{"formula": "Hf3Zr3CuSb2", "sg": "#189", "xc": "DFT (r2SCAN)", "electronic density of states at the Fermi level N(EF) [per eV per atom]": 0.63}